Simulation summary

Crystal & Symmetry & System & Method & Remark & Formation energy [eV] \\
\hline
ordered In0.75Al0.25As & No. 6 & Va(Al)^0 defect (site 1 of 2), 32-atom cell, from the pure elements & GGA-PBEsol & doubtful & 3.39 \\
Ru2PtCuAl2 & Cmmm & neutral Ru-on-Cu antisite, 24-atom cell, from the pure elements & rev-vdW-DF2 & doubtful: it includes the strain energy of another functional's geometry & 0.58 \\
Zr2Ta2WC5 & No. 8 & Va(C)^0 defect (site 3 of 5), 30-atom cell, from the pure elements & r²SCAN & - & 1.07 \\
Co3Pd & No. 123 & Va(Co)^0 defect (next to 8 Co and 4 Pd), 32-atom cell, Co-rich & r²SCAN & - & 1.48 \\
beta-InSe & No. 194 & Va(Se)^0 defect, 32-atom cell, Se-rich & MACE-MPA-0 (machine-learned potential) & doubtful: it includes the strain energy of another functional's geometry & 2.10 \\
Ga3Al2N4P & No. 8 & P(Ga)^0 defect (site 3 of 3), 30-atom cell, from the pure elements & GGA-PBEsol & - & 2.44 \\
Co2AuAgSn4 & No. 10 & Va(Ag)^0 defect, 32-atom cell, from the pure elements & HSE & doubtful: it includes the strain energy of another functional's geometry & 1.03 \\
MoVSe4 & Pmma & neutral Mo vacancy, 24-atom cell, from the pure elements & TM & doubtful: it includes the strain energy of another functional's geometry & 3.88 \\
W2ReO9 & No. 65 & Re(W)^0 defect, 24-atom cell, from the pure elements & AM05 & doubtful: it includes the strain energy of another functional's geometry & 2.11 \\
Cr & Im-3m & neutral O interstitial, 32-atom cell, from the pure elements & r²SCAN & - & -0.04 \\
TaW2Mo3 & No. 123 & Va(W)^0 defect, 24-atom cell, from the pure elements & rev-vdW-DF2 & doubtful: it includes the strain energy of another functional's geometry & 4.08 \\
MgAgZn2 & I-4m2 & neutral Zn vacancy (site 1 of 2), 32-atom cell, from the pure elements & r2SCAN+SOC & doubtful: it includes the strain energy of another functional's geometry & 0.80 \\
YFe6Ga6 & Immm & neutral Ga vacancy (site 3 of 3), 26-atom cell, from the pure elements & HSE & doubtful: it includes the strain energy of another functional's geometry & 2.40 \\
FeCoPtNi & No. 119 & Ni(Pt)^0 defect, 32-atom cell, from the pure elements & GGA-PBEsol & - & 0.45 \\
LaYGeSe & No. 160 & Va(Se)^0 defect, 28-atom cell, from the pure elements & HSE & doubtful: it includes the strain energy of another functional's geometry & 4.81 \\
Ga4Al4N7P & No. 8 & Va(Ga)^0 defect (site 2 of 4), 32-atom cell, from the pure elements & PET-OMat-S (machine-learned potential) & - & 5.43 \\
KNaHgTe2 & No. 119 & Hg(Te)^0 defect, 25-atom cell, from the pure elements & SCAN+rVV10 & doubtful: it includes the strain energy of another functional's geometry & 0.93 \\
HfZrCS & R3m & neutral Zr-on-Hf antisite, 28-atom cell, from the pure elements & MS-B86bl & doubtful: it includes the strain energy of another functional's geometry & -0.06 \\
CaLa2RuO6 & P21/c & neutral La interstitial, 40-atom cell, from the pure elements & BEEF-vdW & doubtful: it includes the strain energy of another functional's geometry & 2.88 \\
FePtNi2 & No. 123 & Va(Pt)^0 defect, 32-atom cell, from the pure elements & MACE-MPA-0 (machine-learned potential) & - & 2.19 \\
InGa3N2Sb2 & R3m & neutral Sb-on-In antisite, 32-atom cell, from the pure elements & GGA-PBEsol & - & 1.35 \\
MnFe8Pt2Pd & No. 6 & Mn(Fe)^0 defect (site 2 of 5), 24-atom cell, from the pure elements & HSE & not the ground state; doubtful: it includes the strain energy of another functional's geometry & 0.25 \\
BiSb2GaTe6 & No. 1 & Te(Sb)^0 defect (site 2 of 2), 30-atom cell, from the pure elements & r2SCAN+rVV10 & doubtful: it includes the strain energy of another functional's geometry & 0.78 \\
MoPd4 & No. 87 & H(i)^0 defect, 30-atom cell, Pd-rich & PET-OMAD-S (machine-learned potential) & - & 0.02 \\